Simulation summary

| formula | case | functional | remark | transition-state energy (relative to the separated reactants) [eV] | activation barrier (from the adsorbed state) [eV] | shift of the transition-state energy by the inhibitor (inhibited less uninhibited surface, each at its best site) [eV] |
|---|---|---|---|---|---|---|
| methylated a-SiO₂ (SiOCH model) with 2.8 Si-CH₃ and 1.4 OH per nm² | reaction O-H* + Ru(EtCp)2 → O-Ru(EtCp)* + EtCpH (Ru(EtCp)2 = bis(ethylcyclopentadienyl)ruthenium) at a full inhibitor layer of (dimethylamino)dimethyl(3,3,3-trifluoropropyl)silane (bound by SiMe2(C2H4CF3)(NMe2) + H* → SiC5H10F3* + C2H7N; 0.7 per nm²), surface cell area 1.45 nm² | ωB97M-V//r2SCAN+rVV10 | not checked against measurements; an unconfirmed saddle; includes a rearrangement of the surface; one patch of a glass that a learned potential made; the slab may have a lower form | 2.09 | 2.91 | 0.65 |